First-principles data

At the scalar-relativistic ωB97M-V level, an isolated pair of neutral Al and Ge atoms (lowest electronic state found, relative to the separate atoms) (remark: not checked against measurements) shows an interaction energy (1.1 Å apart) of 44.10 eV, an interaction energy (1.2 Å apart) of 30.00 eV, an interaction energy (1.3 Å apart) of 20.33 eV, an interaction energy (1.4 Å apart) of 13.55 eV, an interaction energy (1.5 Å apart) of 8.715 eV and an interaction energy (1.6 Å apart) of 5.275 eV.
According to HSE06 on r2SCAN geometries, a lattice O atom given an initial recoil energy in SiO2 (silica) (180-atom α-quartz-type supercell at 0 K, 20.6 eV transferred to a primary knock-on atom with 2 bonded Si neighbors, impulse tilted approx. 3° from [000-1] and 45° from the direction toward one of them, Si atom at forward distance 1.1 Å and perpendicular distance 1.2 Å, individual trajectory) (remark: not checked against measurements) has a potential energy over the perfect crystal's (at the trajectory's highest frame) of 17.24 eV.
At the ωB97M-V/SMD//B3LYP-D4 level, the aqueous cleavage of the Si-N bond of Si(NHSiH3)2(NH2)-NHSiH3 (a cluster model of silicon nitride) by water (helped by H3PO4) (3 further explicit waters, etchant at 1 mol/L, associative path) (remark: this method missed its lab check) shows an electronic energy of the product complex relative to the separated reactants of -96.0 kJ/mol.
At the optB88-vdW//rev-vdW-DF2 level, CH3C(CH)CH3 on the (111) surface of iridium (remark: the same calculation in rev-vdW-DF2 missed its lab check; some starts fell apart, so it may be short-lived) shows a formation energy (against CH4(g) and H2(g)) of 2.31 eV.
According to PBEsol ΔSCF on r2SCAN+rVV10 geometries, an O atom (in O4Ru; bonded to Ru) of reacted RuO4 (split into O3Ru (on Mo) and O (on Mo)) on Mo(110) surface with a 1/2 ML (2×1) oxygen overlayer in threefold sites (adsorbed at an areal density of 0.89/nm²) (remark: its lab check passed, but had no case like this; other products may be lower) has a core-level O 1s binding energy (from the Fermi level, calibrated to one measured line) of 529.65 eV.
According to ωB97M-V/SMD//B3LYP-D4, the aqueous-phase H2O2/NH3 oxidation of the Si–Si bond in a Si(SiH3)2(OH)-SiH3 cluster representing silicon (+3 explicit H2O, [preassociated etchant] = 1 M, stepwise oxidation) (remark: this method missed its lab check) has an electronic energy of the reactant complex relative to the separated reactants of -45.8 kJ/mol, an electronic energy of the first transition state relative to the separated reactants (Si-O forms and H transfer) of -19.6 kJ/mol, an electronic energy of the intermediate relative to the separated reactants (adduct) of -36.2 kJ/mol, an electronic energy of the second transition state relative to the separated reactants (Si-O forms, Si-Si breaks, O-O breaks and H transfer) of -17.3 kJ/mol and an electronic energy of the product complex relative to the separated reactants of -568.5 kJ/mol.
At the r2SCAN + defect scattering theory level, interstitial Mo in Al5Mo (space group R-3c) (remark: not checked against measurements; a host atom left its site as it relaxed; may depend on the cell's size) shows a residual resistivity in the dilute limit (averaged over directions) of 59.7 μΩ cm per at.%, a residual resistivity in the dilute limit (along a) of 62.5 μΩ cm per at.% and a residual resistivity in the dilute limit (along c) of 54.1 μΩ cm per at.%.
At the DFT-r2SCAN level, F_O in amorphous In-Ga-Zn-O (In:Ga:Zn = 1:1:4) (at an O position whose bonds measured 1.97 and 1.97 Å to Zn and 2.08 and 2.48 Å to In before the defect was created) (remark: a learned potential made the glass; not checked against measurements; one site in one model; in a larger cell the conduction band may take its electrons) shows a transition level below conduction band (+1/-1) of -1.14 eV.
According to r2SCAN+rVV10 with HSE06 band edges, F on As's site in In3AlAs4 (space group P-43m) (an ordered alloy, with the pure elements as reservoirs) (remark: not checked against measurements) has a formation energy with Fermi level in mid gap of -2.21 eV and a most stable charge with Fermi level in mid gap of 0.00 e.
At the DFT (LDA) level, Gd-substituted polar orthorhombic HfO2 with Gd on 12.5% of cation sites and 3.12% of the O sites vacant to compensate it ((001) thin film under -2% biaxial strain, one quasirandom Hf28Gd4O62 supercell) (remark: not checked against measurements) shows a lattice constant a of 5.094 Å, a lattice constant b of 4.923 Å and a lattice constant c of 5.146 Å.
At the HSE06 on r2SCAN+rVV10 geometries level, Ca-substituted polar orthorhombic Hf0.5Zr0.5O2 with Ca on 3.12% of cation sites and 1.56% of the O sites vacant to compensate it ((001) film, in-plane biaxial strain +1%, a single quasi-random Zr16Hf15CaO63 configuration, best (lowest) unconstrained path found for reversing P in 32 f.u.) shows a calculated band gap (at the transition state) of 5.20 eV.
According to r2SCAN+rVV10, a pseudomorphically strained Os thin film on an adsorbate-free TiC(100) substrate (remark: this method missed its lab check on wetting) has an energy per atom to add monolayer 1 from the unstrained bulk metal (negative if it wets) of 1.96 eV, an energy per atom to add monolayer 2 from the unstrained bulk metal of -0.21 eV, an energy per atom to add monolayer 3 from the unstrained bulk metal of 1.04 eV, a change in surface energy from the first monolayer, against the bulk metal of 3.37 J/m² and a binding energy per atom of the first monolayer against free atoms (positive if bound) of 6.60 eV.
According to ωB97M-V/SMD//B3LYP-D4 with 12 explicit outer waters and a learned potential's vibrations, the aqueous conversion of [Fe(C10H12N2O8)(H2O)]⁻ (pentagonal bipyramidal, sextet, ligand bound by 2 amine N and 4 carboxyl O) to [Fe(C10H12N2O8)]⁻ (octahedral, sextet, ligand bound by 2 amine N and 4 carboxyl O) (balanced by liquid water; ligand, in any protonation state: ethylenediaminetetraacetate) (remark: not checked against measurements; unsure by about 10 kJ/mol; a ligand is largely a radical, so the oxidation state is only formal) has a standard Gibbs energy change at 25 °C of 47.0 kJ/mol.
At the DFT-HSE06 level, As on Dy's site in Dy2O3 (space group Ia-3) (on the 8a site with 6 O neighbours at a mean 2.28 Å, with the pure elements as reservoirs) (remark: the guest's 4f shell is frozen; not checked against measurements) shows a formation energy with Fermi level in mid gap of 7.25 eV, a most stable charge with Fermi level in mid gap of 0.00 e, a formation energy with Fermi level at valence band top (charge +2) of 1.90 eV, a formation energy with Fermi level at valence band top (charge 0) of 7.25 eV and a formation energy with Fermi level at valence band top (charge -2) of 16.24 eV.
At the ωB97M-V/SMD//B3LYP-D4 with no outer waters level, the aqueous [Zn(OH)3(H2O)]⁻ ion (distorted tetrahedral, singlet) shows an intrinsic atomic orbital charge on Zn of 1.53 e, a mean intrinsic atomic orbital charge per hydroxide ligand of -0.86 e, an intrinsic atomic orbital charge on the water ligand of 0.04 e and an intrinsic atomic orbital charge on the most positive H of 0.425 e.
According to a collision-limit estimate on PBE0-D3(BJ), the gas-phase reaction Cr(CO)5(thf) → Cr(CO)5 + THF (thf: tetrahydrofuran) (remark: not checked against measurements) has a log10 of an upper bound on the high-pressure rate constant in s⁻¹ (200 °C) of 7.9, a log10 of an upper bound on the high-pressure rate constant in s⁻¹ (300 °C) of 9.8 and a log10 of an upper bound on the high-pressure rate constant in s⁻¹ (400 °C) of 11.2.
According to ωB97M-V//ωB97X-D3(BJ), the gas-phase dissociation TiCl2(OtBu)⁻ → TiCl(OtBu) + Cl⁻ (remark: not checked against measurements) has a dissociation energy at 0 K of 2.51 eV.
At the r2SCAN-D4//ωB97X-D3(BJ) level, gaseous Mo(NH2) (name: amidomolybdenum) (remark: not checked against measurements) shows an anion vertical detachment energy of 0.39 eV.
According to r2SCAN+rVV10, the etch step *Ni + *OH + HCl(g) → *Ni-Cl + H2O(g) (HCl turning OH into H2O; once the site has reacted with 1 HCl) on NiO(100) at zero adsorbate coverage (periodic surface cell, 1.38 nm² in area) (remark: not checked against measurements; a barrierless path may exist; no Hubbard U) has an activation barrier (from the adsorbed state) of 0.69 eV, a transition-state energy (relative to the separated reactants) of 0.06 eV and a reverse barrier (from the adsorbed products) of 0.09 eV.
At the DFT-r2SCAN level, the (43-74) twin boundary in WC-type TaN (remark: a lower structure may exist) shows a shortest N-N distance of 2.70 Å, a shortest N-Ta distance of 1.94 Å and a shortest Ta-Ta distance of 2.70 Å.
According to HSE06-D3(BJ)//r2SCAN+rVV10, the etch step (*N)2SiF2 + H2O(g) → (*N)SiF2(OH) + *NH (H2O breaking the Si-N back bond; once the site has reacted with 1 HF) on amorphous Si3N4 with 4.3 F and 4.3 NH per nm² (starting geometry around one Si atom: Si-F bonds of 1.58 and 1.58 Å, Si-N bonds of 1.73 and 1.74 Å, in a cell of 1.16 nm²) (remark: not checked against measurements; its edge-sharing tetrahedra may be unusually reactive; one patch of a glass that a learned potential made; one site of one small amorphous model; the surface is metastable, as it has a lower form) has a reaction energy (from the separated reactants to the product) of -0.64 eV.
According to DD-PBE0 on HSE06 geometries, N(O)–H(i) in baddeleyite-type hafnia (charge -1, spin 1/2, on the O site with 3 Hf at a mean 2.08 Å, about C1 symmetry, nucleus: Hf with 7 O at 2.08 to 2.25 Å, 3.26 Å from the atom with the most spin) (remark: hardly checked against measurements for such a metal; this charge is never the stable one; the orbital term is left out, and may be large; the isotropic part lacks core polarization) has an isotropic ¹⁷⁷Hf hyperfine coupling a of -20.3 MHz and an axial ¹⁷⁷Hf hyperfine coupling b (A∥ = a + 2b) of 5.86 MHz.
According to ωB97M-V//ωB97X-D3(BJ), the dissociative attachment process e + GeOCl2 → Cl + GeOCl⁻ in the gas phase (remark: not checked against measurements) has a thermochemical threshold energy at 0 K of -0.25 eV.
According to DFT-r2SCAN, an O atom (bonded to 1 In and 2 Zn at 1.91 to 2.09 Å) in amorphous InGaZnO4 of low density (4.75 g/cm³) (defect-free, quenched sample 2) (remark: such values missed their lab check; a learned potential made the glass) has a quadrupole coupling C_Q of ¹⁷O of 5.16 MHz and a field-gradient asymmetry η of 0.18.
At the transition-state theory with Eckart tunneling on ωB97M-V//ωB97X-D3(BJ) level, the gas-phase silylation AlH(CH3)2 + SiH4 → AlH(SiH3)(CH3) + CH4 (remark: not checked against measurements) shows a log10 of the reaction probability per collision (100 °C, high-pressure limit) of -22.5, a log10 of the reaction probability per collision (200 °C, high-pressure limit) of -18.6, a log10 of the reaction probability per collision (300 °C, high-pressure limit) of -16.0 and a log10 of the reaction probability per collision (400 °C, high-pressure limit) of -14.1.
According to LAK on r2SCAN geometries, an O atom (bonded to 3 In and 1 Ga at 1.98 to 2.32 Å) in amorphous In-Ga-Zn oxide (In:Ga:Zn = 4:1:1) (defect-free, quenched sample 4) (remark: such values missed their lab check; a learned potential made the glass) has a quadrupole coupling C_Q of ¹⁷O of 2.06 MHz.
According to r2SCAN-D4//ωB97X-D3(BJ), the gas-phase dissociative ionization e⁻ + SnH3(NHtBu) → SnH2(NHtBu) + H⁺ + 2 e⁻ (remark: not checked against measurements) has a thermochemical threshold energy at 0 K of 16.47 eV.
At the rev-vdW-DF2 on r2SCAN+rVV10 geometries level, single Sc atom on freestanding pristine monolayer PtS2 in the 1T phase (remark: not checked against measurements; a trap on the path costs more to leave) shows a barrier to pass through the sheet from where it lands of 0.56 eV.
According to HISS, a C dangling bond (backed by three Si) with added F near the interface of Al2O3 on 4H-SiC(0001) (1.1 Å into the 4H-SiC from interface 2, the C face, (000-1), of 4H-SiC against Al2O3) (remark: one site in one model; the site was built around H, so may be tight; a lower structure may be missing; the passivant also bonds to other atoms; not checked against measurements) has a passivation reaction energy (negative if exothermic) exchanging atoms with F2 molecules (Fermi level at mid-gap of 4H-SiC) of -2.63 eV and a passivation reaction energy (negative if exothermic) from HF, releasing 1/2 H2 (Fermi level at mid-gap of 4H-SiC) of 0.41 eV.
According to DFT-r2SCAN, the antipolar Pbca phase of HfO2 with 12.5% of the cations replaced by La, another 6.25% by Ge and 3.12% of the O atoms removed for charge compensation (fully relaxed Hf26La4Ge2O62 supercell, one special quasi-random structure) (remark: not checked against measurements; the polar phase is strongly distorted) has an energy relative to the polar Pca21 phase of 3.0 meV per formula unit.
According to HSE06 on r2SCAN+rVV10 geometries, Ce-doped polar orthorhombic Hf0.5Zr0.5O2 (Pca2₁) with Ce on 6.25% of cation sites (biaxially strained (-3%) (111) film, single Hf15Zr15Ce2O64 SQS, coherent polarization reversal by exchange of the polar and nonpolar spacer layers) (remark: not checked against measurements) has a switching barrier of 9.0 meV per formula unit.
At the DFT-HSE06 level, Cr(Ge) in Ge (germanium) (spin state with total moment 2 μB for defect charge 0 and 3 μB for defect charge -1) (remark: may be a broken-symmetry spin state) shows a mass-weighted displacement ΔQ between the charge states (0/-1) of 3.60 amu^½ Å and a largest displacement of an atom between the charge states (0/-1) of 0.18 Å.